Computed values

SnNi₂Gd₂ (space group Cmmm) / r²SCAN / resistivity–mean free path product along the worst axis 30.3 ×10⁻¹⁶ Ω m²
CuSmBaTeSe₂ (space group Cmcm) / r2SCAN+rVV10 / ΔEf -1.70 eV atom⁻¹
GdCu2O4 (space group C2/c) / r²SCAN / principal component of the electric field gradient at the gadolinium site 3.13 ×10²¹ V/m² / electric field gradient asymmetry η at the gadolinium nucleus 0.51 / magnitude of e²qQ/h at the Gd site 96.2 MHz / frequency of the uppermost Gd NQR line 50.2 MHz
SrPd2F11 (space group I4/mcm) / HSE06 / size of the largest magnetic moment inside any palladium atomic sphere 0.20 μB / size of the largest magnetic moment inside any fluorine atomic sphere 0.11 μB